DFT results

AgAuBr3 (P-1, no. 2) was studied in r2SCAN+rVV10, where its bare plasma frequency ωpl equals 1.00 eV, its root mean square (RMS) electron velocity on the Fermi surface equals 2.19 ×10⁵ m/s, its bulk resistivity × electron mean free path equals 119 ×10⁻¹⁶ Ω m², its lowest plasma frequency ωp equals 0.30 eV, its largest intraband plasma frequency equals 1.45 eV and its electrical resistivity times electron mean free path (ρ·λ) for transport along the best axis equals 61.9 ×10⁻¹⁶ Ω m².